According to MS2, Cd2LaZn3 [P6/mmm] has a computed band gap of 0.00 eV. According to DFT (PBEsol), MgZnO2 [P4/mmm] has a volume of 9.6 Å³ per atom. According to DFT (r2SCAN), beta-gallium(III) oxide has a shortest distance from O to its first shell of neighbours of 1.839 Å and a longest distance from O to its first shell of neighbours of 2.077 Å. According to MACE-MPA-0 (machine-learned potential), Mg2PbGeP4 [I-4] has a volume of 24.7 Å³ per atom. According to DFT (PBEsol), Y3PS2 [Immm] has an energy of formation of -2.06 eV per atom. At the DFT (LDA) level, LaCuO3 [Ama2] (remark: doubtful) shows a mean electron mass of 2.96 electron masses. According to PET-MAD-S 1.6 (machine-learned potential), GaB4As4Sb [Imm2] has a volume of 16.1 Å³ per atom. According to hybrid DFT (HSE06), Ag2CuAl [Imm2] (remark: doubtful: it includes the strain energy of another functional's geometry) has an energy of formation of -0.06 eV per atom. According to rSCAN, SrPbSe2 [P4/mmm] has an energy of formation of -1.52 eV per atom. At the DFT (r2SCAN) level, Na2MgZnB2N4 [C222] (remark: doubtful: the cell and its end members may not have kept one structure) shows an energy of mixing from NaMgBN2 and NaZnBN2 in the I-4m2 structure of 0.576 meV/atom. At the rVV10 level, SnMoSe4 [Cm] shows a lowest optical phonon at the zone centre (negative if imaginary) of 48.61 cm⁻¹. At the DFT (r2SCAN) level, TaCr2 [Fd-3m] (+2.25% biaxial strain in the (111) plane, other dimensions held) shows a lowest optical phonon at the zone centre (negative if imaginary) of 140.9 cm⁻¹. According to hybrid DFT (HSE06), BaZnGa2Mg [I-4m2] (on the lattice of BaZnGa2Al) has a density of states within about 0.2 eV of the Fermi level of 0.374 states/eV per atom. At the DFT (r2SCAN) level, Ac2SeSBr2 [P-4m2] (+1.5% biaxial strain parallel to (001), zero out-of-plane strain) shows a static permittivity of 14.4. At the N12 level, Hf2SnS4Se2 [Cm] shows a computed band gap of 0.36 eV. At the vdW-DF-cx level, YCuP [P-62m] (remark: doubtful: it includes the strain energy of another functional's geometry) shows an energy of formation of -0.87 eV per atom.